Simulation summary

We ran HSE06 on Ca_Ga–As_N in wurtzite GaN (charge 0, spin 1/2, about C3v symmetry, nucleus: Ga with 4 N at 1.92 to 2.02 Å, 5.06 Å from the atom with the most spin, mean of 3 alike) (remark: the isotropic part lacks core polarization) and found that its principal ⁶⁹Ga hyperfine value (smallest in size) is -2.63 MHz, its principal ⁶⁹Ga hyperfine value (middle in size) is -5.50 MHz and its principal ⁶⁹Ga hyperfine value (largest in size) is -5.58 MHz.
We ran r²SCAN on HSE06 geometries on V_Al–C_Al in alpha-Al2O3 (charge +2, spin 2, about C1 symmetry, nucleus: O with 3 Al at 1.87 to 1.94 Å, 9.35 Å from the atom with the most spin, mean of 2 alike) (remark: the ground state is unsure) and found that its quadrupole coupling eQVzz/h of ¹⁷O is -11.2 MHz and its net spin on the atom (in its Voronoi cell) is 0.686 electrons.
When a Ga atom (bonded to 4 O; 3.45 Å from the defect) at an O vacancy (charge +2; the missing O was bonded to 2 Ga and 1 Zn; nearest metals Ga at 2.3 Å, Zn at 2.4 Å, Ga at 2.6 Å, Ga at 3.5 Å and Ga at 3.6 Å) in amorphous In-Ga-Zn-O (In:Ga:Zn = 1:4:1) is calculated with r²SCAN (remark: not checked against measurements; a learned potential made the glass; without the cell's charged background, about 0.2 eV higher per unit of positive charge; with the core hole its sign may differ), the initial-state Ga 1s binding-energy shift (relative to its element's mean in the defect-free film) is 0.00 eV and the initial-state Ga 1s binding-energy shift (relative to the same atom without the defect) is 0.09 eV.
We ran r²SCAN on an O atom (bonded to 2 In and 1 Ga; 3.41 Å from the defect) at an O vacancy (charge +2; the missing O was bonded to 1 In and 2 Ga; nearest metals Ga at 2.1 Å, In at 2.3 Å, Ga at 3.1 Å, Ga at 3.5 Å and In at 3.6 Å) in amorphous In-Ga oxide (In:Ga = 1:5) (remark: such values missed their lab check; a learned potential made the glass) and found that its quadrupole coupling C_Q of ¹⁷O is 6.24 MHz and its field-gradient asymmetry η is 0.43.
We ran r²SCAN on r²SCAN+rVV10 geometries on a C atom (in C4H9O; bonded to O and 3 C) of reacted Hf(OtBu)4 (split into C12H27HfO3 (on O) and C4H9O (on Mo)) on Mo(110), with half a layer of O in threefold hollows (2×1) (coverage 0.55 per nm²) (remark: other products may be lower) and found that its Bader charge of C (ground state) is 0.49 e, its Bader charge of C (with the core hole, counting its charge) is -0.59 e and its adsorbate's gain of Bader electrons with the core hole (which overstates the charge transfer) is 0.44.
When the band of the antisymmetric N-H stretch of NH2 bonded to Hf (one mode per cell) at the reacting site before the step N-Hf(NH2)(NMe2)2* + NH3 → N-Hf(NH2)2(NMe2)* + HNMe2 (earlier: Hf(NMe2)4 binds at N-H and loses NMe2 as HNMe2, then NH3 replaces the grafted group's NMe2 with NH2, releasing HNMe2) on β-Si3N4(0001) with 6.0 NH2 and 6.0 NH per nm² (1.5 nm² cell) is calculated with PBEsol, the mean length of the stretching bonds is 1.024 Å.
We ran CCSD(T)//ωB97X-D3(BJ) on the unimolecular decomposition of TiF4(PH3)(g) to TiF3(PH3)(g) and F(g) (remark: not checked against measurements; some of this molecule's thresholds have a large triples correction) and found that its bond dissociation energy at 0 K is 5.56 eV.
When an F atom (in F3S; bonded to S; F-S 1.59 Å) of reacted SF4 (split into F3S (on Ge) and F (on Si)) on Si0.5Ge0.5(100)-(2×1) slab whose dimer atoms each carry one H (coverage 0.82 per nm²) is calculated with r²SCAN on r²SCAN+rVV10 geometries (remark: one random arrangement of the alloy; other products may be lower), the Bader charge of F (ground state) is -0.66 e.
When an O atom (bonded to 4 In; 2.66 Å from the defect) at an O vacancy holding one H (charge +1; as H on metal; the missing O was bonded to 3 In; nearest metals In at 2.1 Å, In at 2.2 Å, In at 2.3 Å, In at 3.1 Å and In at 3.2 Å) in amorphous In2O3 is calculated with HSE06 on r²SCAN geometries (remark: such values missed their lab check; a learned potential made the glass), the quadrupole coupling C_Q of ¹⁷O is 1.88 MHz.
When In on C's site in 3C-SiC in F-43m (charge +1, 2 unpaired electrons, no free-carrier scattering, 1e20 defects/cm³) is calculated with r²SCAN + T-matrix and Boltzmann transport (remark: this method missed its lab check on dopants that give free carriers; the defect's scattering is probably a little low; leaves out scattering by the defect's spin or reorientation; rough, as its electronic state depends on the k-points), the mean phonon-defect scattering rate from the force-constant change alone (2 THz) is 1.2 ns⁻¹, the mean phonon-defect scattering rate from the force-constant change alone (3 THz) is 9.4 ns⁻¹, the mean phonon-defect scattering rate from the force-constant change alone (4 THz) is 65 ns⁻¹, the mean phonon-defect scattering rate from the force-constant change alone (6 THz) is 330 ns⁻¹, the mean phonon-defect scattering rate from the force-constant change alone (8 THz) is 240 ns⁻¹ and the mean phonon-defect scattering rate from the force-constant change alone (12 THz) is 140 ns⁻¹.
When amorphous W50Si20N30 is calculated with r²SCAN (remark: not checked against measurements; a learned potential made the glass), the density is 13.04 g/cm³ and the rough bulk modulus is 250 GPa.
When gaseous SiClBr2I (name: dibromochloroiodosilane) is calculated with binary-encounter-Bethe (BEB) theory on G0W0 levels//ωB97X-D3(BJ) (remark: not checked against measurements), the total electron-impact ionization cross section at 100 eV is 18.2 Å², the total electron-impact ionization cross section at 200 eV is 13.5 Å², the total electron-impact ionization cross section at 500 eV is 7.49 Å² and the total electron-impact ionization cross section at 1000 eV is 4.43 Å².
When the reaction Co(iPr-amd)2* → Co(CH3CH(CH3)NC(CH2)NCH(CH3)CH3)(iPr-amd)* + H* on Si-terminated CoSi2(111) precovered with 6.1 H per nm² (1.49 nm² cell, iPr-amd: N,N'-diisopropylacetamidinate) is calculated with r²SCAN+rVV10//rev-vdW-DF2 (remark: the same calculation in rev-vdW-DF2 missed its lab check on clean surfaces' barriers; may be bound too weakly, as this method favours another spin), the activation barrier from the adsorbed reactant is 0.90 eV.
When Be on B's site next to a vacancy of B in BN in F-43m (in its lowest form at each charge) is calculated with DD-r²SCAN (remark: the spin is unsure; not checked against measurements), the relaxation volume (charge 0) is 5.0 Å³, the slope of the formation energy with tensile biaxial strain in the (001) plane (charge 0, minimum over orientations) is -218 meV/%, the slope of the formation energy with tensile biaxial strain in the (001) plane (charge 0, maximum over orientations) is -172 meV/%, the slope of the formation energy with tensile strain under uniaxial stress along [110] (charge 0, minimum over orientations) is -123 meV/% and the slope of the formation energy with tensile strain under uniaxial stress along [110] (charge 0, maximum over orientations) is -50 meV/%.
We ran harmonic transition-state theory on r²SCAN+rVV10//rev-vdW-DF2 on dissociation of adsorbed Ru(C6H6) into Ru* and C6H6* on Ru(10-11) (remark: the same calculation in rev-vdW-DF2 missed its lab check on barriers; an adsorbate's ring lies on the surface, and has nearly left its metal; an earlier saddle may be higher) and found that its log10 of the forward rate constant in s⁻¹ (200 °C) is 10.2, its log10 of the forward rate constant in s⁻¹ (300 °C) is 10.7 and its log10 of the forward rate constant in s⁻¹ (400 °C) is 11.1.
We ran ωB97X-D3(BJ) on the bimolecular gas-phase insertion step SiHCl + TiF4 → Ti(SiHClF)F3 and found that its Ti-F distance (reacting bond in the first reactant) is 1.74 Å, its Ti-F Mayer bond order (reacting bond in the first reactant) is 0.98 and its Hirshfeld charge on the Ti in the first reactant is 0.84 e.
We ran RPBE on W substituting for Al at the Σ7 (321)[-111] symmetric tilt grain boundary in CsCl-type NiAl (one solute atom per 0.92 nm²) (remark: not checked against measurements) and found that its Rice-Wang change in the work of separation per solute atom (negative if embrittling) (solute at its most stable site on either fracture surface) is 0.07 eV.
We ran ωB97M-V with measured sublimation enthalpies on the reaction Ir(MeCp)(chd)(g) + 9/2 CH3OH(g) → Ir(s) + 6 C2H4(g) + 9/2 HCHO(g) (chd: 1,3-cyclohexadiene) (remark: this method missed its lab check) and found that its reaction enthalpy at 298 K is 5.42 eV.
When P_Ge in alpha-quartz GeO2 in P3121 (charge +1, C2 symmetry) is calculated with PBEsol at r²SCAN's lattice, the mean distance from P to 4 O neighbours (for the defect's P) is 1.552 Å.
We ran r²SCAN on a free-standing 1.07 nm thick (001) film of TiSi2 in Fddd (with a the shortest axis and c the longest, 5 atomic layers, with 5.1 Cl atoms/nm² adsorbed in an ordered layer on the top face, 300 K, current along [100]) (remark: not checked against measurements) and found that its ballistic conductance per width is 5.25 G₀/nm, its ballistic conductance per cross-sectional area is 0.382 ×10¹⁵ S/m², its ratio to the bulk's ballistic conductance per area is 0.570 and its ratio to the bulk's conductivity (at the same constant relaxation time) is 0.386.
We ran RPBE-D3//r²SCAN+rVV10 on SiMe3(NHSiMe3) adsorbed on hydroxylated wurtzite ZnO(0001), with 5.6 bridging OH per nm² (coverage 0.92 per nm², intact) (remark: not checked against measurements; the slab has an unscreened polarization field; a bond of the surface opens) and found that its adsorption energy (negative if bound) is -1.17 eV.
We ran r²SCAN on HSE06 geometries on W_Hf–N_O in ZrHfO4 in Pc (polar orthorhombic phase, Hf and Zr in alternate (001) planes, charge 0, spin 1/2, on the O site with 2 Hf and 1 Zr at a mean 2.11 Å, about C1 symmetry, nucleus: N with 1 W at 1.77 Å, 1 Hf at 2.26 Å and 1 Zr at 2.33 Å, part of the defect, 1.77 Å from the atom with the most spin) and found that its quadrupole coupling eQVzz/h of ¹⁴N is -1.83 MHz and its net spin on the atom (in its Voronoi cell) is -0.041 electrons.
When the aqueous oxidation of the Ge-Ge bond of Ge(OGeH3)(GeH3)2-GeH3 (a cluster model of germanium under its native oxide) by peracetic acid (3 further explicit waters, etchant at 1 mol/L, multistep oxidation) is calculated with LC-ωPBE-D3(BJ)/SMD//B3LYP-D4 (remark: this method missed its lab check), the Gibbs energy of the reactant complex relative to the separated reactants (25 °C) is 16.4 kJ/mol, the Gibbs energy of the first transition state relative to the separated reactants (Ge-O forms, 25 °C) is 82.7 kJ/mol, the Gibbs energy of the intermediate relative to the separated reactants (adduct, 25 °C) is 25.0 kJ/mol, the Gibbs energy of the second transition state relative to the separated reactants (Ge-O forms, Ge-Ge breaks, O-O breaks and H transfer, 25 °C) is 128.7 kJ/mol and the Gibbs energy of the product complex relative to the separated reactants (25 °C) is -360.9 kJ/mol.
When the 8-formula-unit perovskite BaTiO3 cell containing 2 Gd in place of Ba and 1 vacant Ba site (lowest arrangement found, stress-free, space group P4mm, pseudocubic axes a ≤ b ≤ c) is calculated with PBEsol (remark: the same calculation in r2SCAN+rVV10 missed its lab check; functionals give different forms of the perovskite cell; the cell is polar, so this may be a frozen ferroelectric's response), the soft-mode frequency along a is 184 cm-1, the soft-mode frequency along b is 184 cm-1, the soft-mode frequency along c is 169 cm-1, the soft-mode share of the ionic permittivity along a is 0.29, the soft-mode share of the ionic permittivity along b is 0.29 and the soft-mode share of the ionic permittivity along c is 0.27.